Computed values

m-HfO2, vacancy–W complex (VO–WHf), charge +1, spin 1/2, on the O site with 4 Hf at a mean 2.20 Å, about C1 symmetry, nucleus: Hf with 6 O at 2.03 to 2.25 Å, 3.38 Å from the atom with the most spin by r²SCAN on HSE06 geometries (remark: hardly checked against measurements for such a metal; the isotropic part lacks core polarization) => A_iso(¹⁷⁷Hf) -8.62 MHz, ¹⁷⁷Hf dipolar HFC A_dip (A∥ = A_iso + 2A_dip) -1.04 MHz